| compound | space group | case | functional | d(Ti–N) of the most stretched bond at shear strain γ = 0% [Å] | d(Ti–N) of the most stretched bond at shear strain γ = 1.4% [Å] | d(Ti–N) of the most stretched bond at shear strain γ = 3.5% [Å] | d(Ti–N) of the most stretched bond at shear strain γ = 7% [Å] | d(Ti–N) of the most stretched bond at shear strain γ = 10.5% [Å] | d(Ti–N) of the most stretched bond at shear strain γ = 14% [Å] |
|---|---|---|---|---|---|---|---|---|---|
| TiN | Fm-3m | in shear on (111) along [1-10], other stresses relaxed | r2SCAN | 2.116 | 2.127 | 2.144 | 2.175 | 2.209 | 2.245 |